| Formula | System | Theory | Remark | E$_{seg}$ vs. substitutional solute in bulk RhAl (E$_{seg}$ < 0: segregation favored) [eV] |
|---|---|---|---|---|
| substitutional Cu at the Al site of the Σ5 (310)[001] symmetric tilt grain boundary in CsCl-type RhAl | on the Al site under the strongest compression, 1 solute/0.84 nm² | DFT (r2SCAN) | not checked against measurements | 0.65 |